Calculations on KCu4Te3S [R-3m] with r2SCAN meta-GGA yield a mass density of 4.73 g/cm^3, an E_coh per atom of 3.24 eV/atom and a Fermi-level density of states of 0.51 per eV per atom. With r2SCAN meta-GGA, we obtain for uranium(VI) oxide [P2/m] a mass density of 6.40 g/cm^3, an E_hull (compound itself excluded from the hull) of 24 meV/atom and an E_coh per atom of 6.71 eV/atom. Measurements on UO3 (α, hexagonal, P-3m1) find a density of 7.3 g/cm³. With r2SCAN meta-GGA, we obtain for Ta2B9 [P31m] a mass density of 8.24 g/cm^3, an E_coh per atom of 6.41 eV/atom and a Fermi-level density of states of 0.274 per eV per atom. Calculations on Ba3PBr3 [Pmmm] with r2SCAN meta-GGA yield a mass density of 3.95 g/cm^3, an E_hull (compound itself excluded from the hull) of 32 meV/atom and an E_coh per atom of 4.04 eV/atom. Calculations on K2Mo3Se3 [P-6m2] with r2SCAN meta-GGA yield a mass density of 5.09 g/cm^3, an E_hull (compound itself excluded from the hull) of 90 meV/atom and an E_coh per atom of 4.06 eV/atom. Calculations on ClI6SbSi [P-3] with r2SCAN+rVV10 yield a mass density of 4.15 g/cm^3 and an E_coh per atom of 2.46 eV/atom. Calculations on titanium(IV) nitride [Pm-3m] with r2SCAN meta-GGA yield a mass density of 4.67 g/cm^3, an E_coh per atom of 6.16 eV/atom and a Fermi-level density of states of 0.34 per eV per atom. Calculations on Hf4O5S3 [R3] with r2SCAN meta-GGA yield a mass density of 8.46 g/cm^3, an E_hull (compound itself excluded from the hull) of 108 meV/atom and an E_coh per atom of 6.99 eV/atom. Calculations on BBe8LiNi2 [R3m] with r2SCAN meta-GGA yield a mass density of 3.56 g/cm^3, an E_hull (compound itself excluded from the hull) of 63 meV/atom, an E_coh per atom of 4.15 eV/atom and a Fermi-level density of states of 0.17 per eV per atom. Calculations on silver metavanadate [I-4] with DFT (PBE) yield a mass density of 3.07 g/cm^3, an E_hull (compound itself excluded from the hull) of 24 meV/atom and an E_coh per atom of 5.13 eV/atom. When AgVO3 (orthorhombic) is measured, the density is 5200 kg/m³. With r2SCAN meta-GGA, we obtain for calcium disilicide [I41/amd] a mass density of 2.60 g/cm^3, an E_hull (compound itself excluded from the hull) of 24 meV/atom, an E_coh per atom of 4.21 eV/atom and a Fermi-level density of states of 0.25 per eV per atom. Experiment gives it a density of 2.58 g/cm³ (α-ThSi2 type, high-pressure high-temperature synthesised form, X-ray diffraction). With r2SCAN+U+rVV10, we obtain for iron(II) titanate [P1] a mass density of 4.78 g/cm^3 and an E_hull (compound itself excluded from the hull) of 22 meV/atom. Experiment gives FeTiO3 (ilmenite, R-3) a density of 4.788 g/cm³.